Calculated properties

the reaction MoO2Br2* + BH2* → MoO2Br* + BH2Br* on Mo(111) by r²SCAN+rVV10//rev-vdW-DF2 (remark: the same calculation in rev-vdW-DF2 missed its lab check; only an estimate, as no saddle converged; a reactant or product has no intact minimum) -> ΔE‡ from the separately adsorbed reactants 1.75 eV
wz-GaN with a cation-site Y concentration of 41.7%, unstressed, disorder represented by a single Ga28Y20N48 quasirandom cell by r2SCAN (remark: not checked against measurements) -> k_t² 13.6 %